Simulation summary

InGaAl3N5 [R3m] by GGA-PBEsol (remark: doubtful) → mean electronic relative permittivity 5.551, mean lattice thermal conductivity at 300 K 77.02 W/(m K), lattice thermal conductivity across the c axis at 300 K 101.3 W/(m K), lattice thermal conductivity along the c axis at 300 K 28.50 W/(m K), mean lattice thermal conductivity at 300 K with a single isotope of each element 79.08 W/(m K), long-wavelength refractive index (mean over directions) 2.356
RbNaZnO2 [C2/m] by r²SCAN → mean electronic relative permittivity 3.327, long-wavelength refractive index (mean over directions) 1.824
In2SbPS6 [Pmn21] by r²SCAN (remark: doubtful) → mean electronic relative permittivity 7.460, long-wavelength refractive index (mean over directions) 2.731
AgSc3As2Se2 [P-4m2], on the lattice of AgAl3As2Se2 by r²SCAN (remark: doubtful) → mean electronic relative permittivity 7.803, long-wavelength refractive index (mean over directions) 2.793
BaTiP2S8 [P-3, No. 147], +1.5% biaxial strain in the (0001) plane by r²SCAN (remark: doubtful) → mean electronic relative permittivity 8.748, long-wavelength refractive index (mean over directions) 2.958
SrSbO3 [R-3] by GGA-PBEsol → mean electronic relative permittivity 6.166, long-wavelength refractive index (mean over directions) 2.483
RbYSTe [R3m, No. 160], on the lattice of CsYSTe by EV93 → mean electronic relative permittivity 5.249, long-wavelength refractive index (mean over directions) 2.291, birefringence (extraordinary less ordinary index) -0.341
CsPdBr3 [C2/m, No. 12], +3% biaxial strain in the (100) plane by GGA-PBEsol (remark: doubtful) → mean electronic relative permittivity 3.847, long-wavelength refractive index (mean over directions) 1.961